DFT results

At the SCAN+rVV10 level, AlZr (P4/nmm) shows a N(E) within ~0.2 eV of EF of 0.863 states/eV per atom and an average Fermi velocity of 3.793 10⁵ m/s.